SnSiO4 [P2], +3% uniaxial strain along [100] | PBEsol (remark: doubtful) | hole conductivity effective mass (directional harmonic mean): 5.431 m_0
ThGeSe [I4/mmm], -1.2% uniaxial strain along [100] | PET-OMat-S (machine-learned potential) | mean atomic volume: 24.2 Å^3/atom
PtAl$_{3}$ [No. 123] | PBEsol (remark: doubtful) | mean carrier speed at the Fermi energy: 7.992 10⁵ m/s
MnFePtCo [No. 99] | MACE-MPA-0 (machine-learned potential) | elastic tensor component C$_{44}$: 117.0 GPa
HfTa4C5 [R-3m], +1% biaxial strain in the (0001) plane | PBEsol | unit cell dimension a: 3.194 Å | cell length c: 38.42 Å | density ρ: 14.12 g cm⁻³ | mean nearest-neighbor separation: 2.237 Å | shortest C–neighbor distance in the first coordination shell: 2.224 Å | longest C bond length in the first coordination shell: 2.286 Å
LiPdZn$_{2}$ [No. 225], at 5 GPa | SCAN | DOS near E$_{F}$ (about ±0.2 eV): 0.284 states/eV per atom | mean carrier speed at the Fermi energy: 11.28 10⁵ m/s
Ta$_{2}$Ti$_{2}$CN$_{3}$ [No. 8] | LAK | DOS near E$_{F}$ (about ±0.2 eV): 0.469 states/eV per atom
NaCl-type cadmium sulfide | LDA | Voigt–Reuss–Hill shear modulus: 40.68 GPa | aggregate Young's modulus Y (VRH): 106.5 GPa | elastic tensor component C$_{11}$: 158.3 GPa | elastic tensor component C$_{12}$: 60.79 GPa | elastic tensor component C$_{44}$: 36.03 GPa | Poisson's ratio (Voigt–Reuss–Hill average): 0.310; vs lab value: CdS (P63mc): shear modulus = 15 GPa, Young's modulus = 45 GPa; CdS (hexagonal, P63mc): Poisson's ratio = 0.38 (293 K, polycrystal average from single-crystal data)